Computed values

Q: What does G0W0@ωB97X-D3(BJ)//ωB97X-D3(BJ) give for gaseous Ir(hfac)(cod) (name: (1,5-cyclooctadiene)(hexafluoroacetylacetonato)iridium) (remark: not checked against measurements)?
A: The binding energy of occupied level 37 counted down from the HOMO, degenerate levels counted once is 22.4 eV, the binding energy of occupied level 38 counted down from the HOMO, degenerate levels counted once is 23.8 eV, the binding energy of occupied level 39 counted down from the HOMO, degenerate levels counted once is 24.5 eV, the binding energy of occupied level 40 counted down from the HOMO, degenerate levels counted once is 24.6 eV, the binding energy of occupied level 41 counted down from the HOMO, degenerate levels counted once is 25.6 eV and the binding energy of occupied level 42 counted down from the HOMO, degenerate levels counted once is 26.1 eV.